Computed values

crystal & symmetry & method & partial DOS of V 3d states at E$_{F}$ per eV and V atom & partial DOS of Zn 3d states at E$_{F}$ per eV and Zn atom \\
\hline
V4Zn & I4/mmm & r2SCAN meta-GGA & 1.03 & 0.024 \\